## SrCu₂O₂ (I4₁/amd, No. 141), ε_[001] = +1%, uniaxial
PBEsol+D3 results
volume: 13.9 Å³ per atom

## GeSi₄C₄Sn (P3m1, No. 156)
DFT (LDA) results
volume: 12.8 Å³ per atom

## HfPtCuSi₂ (I-4m2, No. 119)
AM05 results
volume: 14.7 Å³ per atom

## CdHgS2 (P-4m2), 4 + 4 superlattice
DFT-PBEsol results
volume: 25.0 Å³ per atom